Computed values

crystal; space group; system; method; remark; result
initially bare GaAs(110), after adsorbing 13.3 H per nm²; -; removal of one surface atom as AsH3(g), 1.35 nm² cell; HSE06//r2SCAN+rVV10; "not checked against measurements; a rebuilt layer, which a real surface needn't reach; an upper bound"; energy required for removal at the least strongly held site found, any ligands being taken from the surface 0.19 eV
O vacancy with added F near the SiO2/4H-SiC(11-20) interface; -; 0.6 Å into the amorphous SiO2 from interface 1; HSE; one site in one model; "total spin magnetization in charge state -1 0.00 μB; shortest bond distance from the F atom, to a neighbouring Si, charge state -1 1.603 Å; IAO atomic charge of F for the defect in charge state -1 -0.55 e"
amorphous In-Zn-O with In:Zn = 1:1; -; "O atom (bonded to 1 In and 3 Zn; to 1 In and 2 Zn without the defect; 3.36 Å from the defect) at an O vacancy with one H 3.6 Å away (charge -1; as H on metal; the missing O was bonded to 1 In and 3 Zn; the metals nearest to the vacant site are In at 2.0 Å, Zn at 2.1 Å, In at 2.4 Å, In at 2.6 Å and Zn at 3.1 Å)"; r²SCAN; "not checked against measurements; a learned potential made the glass; it may ionize in a larger cell; metals trap two of the electrons, and in HSE06 such forms are almost never as stable as charge +1; without the cell's charged background, about 0.2 eV higher per unit of positive charge; with the core hole its sign may differ"; "initial-state O 1s core-level shift (CLS) from the mean O binding energy in the defect-free film -0.62 eV; O 1s binding energy shift without final-state effects, relative to the same atom in the absence of the defect -0.26 eV"
monoclinic HfO2; No. 14; F_O–Sc_Hf complex, charge +1, spin 1/2, on the O site with 3 Hf at a mean 2.08 Å, about C1 symmetry, nucleus: Hf with 7 O at 2.04 to 2.23 Å, 2.17 Å from the atom with the most spin; DD-PBE0 on HSE06 geometries; -; spin density integrated over the atom's Voronoi cell -0.013 electrons
amorphous In-Ga-Zn-O (In:Ga:Zn = 5:1:6); -; O atom (bonded to 2 In and 1 Zn at 1.92 to 2.15 Å), defect-free, quenched sample 5; LAK on r2SCAN geometries; "such values missed their lab check; a learned potential made the glass"; oxygen-17 quadrupolar coupling C_Q 4.49 MHz
amorphous Ga-Zn-O with Ga:Zn = 5:1; -; defect-free, quenched sample 8; LAK ΔSCF on r2SCAN geometries; "such values missed their lab check; a learned potential made the glass"; "offset of the mean oxygen 1s minus gallium 2p binding-energy difference from the crystalline beta-Ga2O3 value -0.02 eV; Δ(ΔBE) vs. crystalline ZnO (mean O 1s BE minus mean Zn 2p BE) 0.00 eV"
amorphous In-Ga-O with In:Ga = 2:1; -; "In atom (with a share of the trapped electrons; neighbours O at 2.10, 2.15, 2.24 and 2.41 Å; nearest metal In at 2.81 Å; 2.6 Å from the defect) at interstitial H (charge -1; as a hydroxyl; nearest metals Ga at 2.4 Å, In at 2.5 Å, In at 2.6 Å, In at 2.6 Å and In at 2.9 Å)"; HSE06 ΔSCF on r2SCAN geometries; "not checked against measurements; a learned potential made the glass; it may ionize in a larger cell; metals trap two of the electrons, and in HSE06 such forms are almost never as stable as charge +1; without the cell's charged background, about 0.2 eV higher per unit of positive charge"; In 3d core-level binding energy shift relative to the In average in the defect-free film -0.76 eV
COOH adsorbed on Rh(111) precovered with 1.9 (Cp) per nm²; -; 1.57 nm² cell; rev-vdW-DF2; -; "Bader net charge Q_ads -0.34 e; ΔWF on adsorption 0.22 eV; largest harmonic frequency of the adsorbed species 3502 1/cm"
gas-phase metathesis reaction Cu(C5H7O2)2 + SiCl4 ⟶ Cu(C5H7O2)Cl + SiCl3OC(CH3)(CHC(CH3)(O)); -; acac: acetylacetonate; ωB97X-D3(BJ); -; "first reactant's reacting Cu–O bond length 1.92 Å; Mayer bond order in reactant 1 of the Cu–O bond involved in the reaction 1.16; Hirshfeld partial charge on the Cu atom of the first reactant 0.65 e; Si–Cl interatomic distance for the bond undergoing reaction in the second reactant 2.02 Å; Mayer bond order of the second reactant's reacting silicon–chlorine bond 1.25; Hirshfeld charge on Si in the second reactant 0.34 e"
gaseous Co(CO)(NO)(OH2); -; name: aqua(carbonyl)(nitrosyl)cobalt; binary-encounter-Bethe (BEB) theory on G0W0 levels//ωB97X-D3(BJ); "not checked against measurements; spin-contaminated"; "total electron ionization cross section at 50 eV 12.0 Å²; total electron ionization cross section at 70 eV 13.3 Å²; total electron ionization cross section at 100 eV 13.8 Å²; total electron ionization cross section at 200 eV 12.2 Å²; total electron ionization cross section at 500 eV 7.98 Å²; total electron ionization cross section at 1000 eV 5.08 Å²"
a single Mg adatom at a close-packed step of Ir(100); -; -; GGA-PBEsol; the same calculation in r2SCAN+rVV10 missed its lab check on barriers; "upper-terrace diffusion barrier (hopping) 0.625 eV; ledge diffusion barrier, hopping at the foot of the step 0.415 eV; E_a for step descent by hopping (initial state at the upper step edge) 0.986 eV; Ehrlich-Schwoebel (ES) barrier, hopping mechanism, as descent saddle minus terrace saddle 0.418 eV"
ZrN; Fm-3m; Ir migration by the vacancy mechanism, on N's site, paired with a vacancy of N; optB86b-vdW on r2SCAN geometries; the same calculation in r2SCAN missed its lab check; activation energy of diffusion at a fixed vacancy concentration 3.41 eV
gaseous GaCl3(PMe3); -; name: trichloro(trimethylphosphine)gallium; binary-encounter-Bethe (BEB) theory on G0W0 levels//ωB97X-D3(BJ); not checked against measurements; "Maxwellian-averaged ionization rate coefficient at an electron temperature of 2 eV 5.7e-16 m³/s; Maxwellian-averaged ionization rate coefficient at an electron temperature of 3 eV 5.1e-15 m³/s; Maxwellian-averaged ionization rate coefficient at an electron temperature of 5 eV 3.5e-14 m³/s; Maxwellian-averaged ionization rate coefficient at an electron temperature of 10 eV 1.8e-13 m³/s"
bare Cu(111); -; N atom (bonded to H, C and Si) of intact adsorbed SiH2(NHtBu)2, coverage 0.67 per nm²; PBEsol ΔSCF on r2SCAN+rVV10 geometries; not checked against measurements; core-level N 1s binding-energy shift (relative to N bonded to H, C and Si in gaseous SiH2(NHtBu)2, after adding the adsorbate-free surface's work function) -0.42 eV
Ni2Al3; No. 164; D513 structure, in tension along [0001], other stresses relaxed; r²SCAN; -; "d_min(Ni–Al) at peak stress (neighbor pairs of the unstrained lattice) 2.38 Å; maximum Ni–Al bond length at peak stress (bonds as defined in the unstrained crystal) 3.11 Å; shortest interatomic distance d(Al–Al) at the highest stress for pairs that were neighbours before straining 2.97 Å; d_max(Al–Al) at peak stress over the neighbour pairs of the undeformed lattice 2.98 Å; shortest interatomic distance d(Ni–Ni) at the highest stress for pairs that were neighbours before straining 2.82 Å; d_max(Ni–Ni) at peak stress over the neighbour pairs of the undeformed lattice 2.82 Å"
bare Mo(110); -; band of the antisymmetric deformation of CH3 bonded to O (2 modes per cell) at the reacting site before the step OMe* → H2C=O* + H* (earlier: OMe is adsorbed alone), 1.1 nm² cell; GGA-PBEsol; not checked against measurements; integrated IR absorption intensity per cell, polarised along the surface normal 0.0 km/mol